DFT results

rMS-RPBEl predicts that trigonal GaAl2N3 (P-3m1) (+2.4% shear deformation between [0001] and [1-100]) has an energy relative to the unstrained cell of 2.421 meV/atom and a shear stress of 3.476 GPa.